{"compound": "gas-phase dissociative ionization e⁻ + BH2(NMe2) → BH2 + NMe2⁺ + 2 e⁻", "method": "B2GP-PLYP-D3(BJ)//ωB97X-D3(BJ)", "remark": "not checked against measurements; a ground state's spin is unsure; the ion is taken intact, though it has a lower isomer", "0 K thermochemical threshold energy [eV]": 14.41}
{"compound": "e + SbO₂Br → O + SbOBr+ + 2e (dissociative ionization, gas phase)", "method": "r²SCAN-D4//ωB97X-D3(BJ)", "remark": "not checked against measurements", "0 K thermochemical threshold energy [eV]": 12.07}
{"compound": "gas-phase ion-pair formation e⁻ + Ga(acac) → Ga⁺ + acac⁻ + e⁻", "system": "acac: acetylacetonato", "method": "CCSD(T)//ωB97X-D3(BJ)", "remark": "not checked against measurements", "0 K thermochemical threshold energy [eV]": 7.55}
{"compound": "electron-induced heterolytic cleavage CHClBrI → CHClI⁺ + Br⁻ in the gas phase", "method": "ωB97M-V//ωB97X-D3(BJ)", "remark": "not checked against measurements", "0 K thermochemical threshold energy [eV]": 7.20}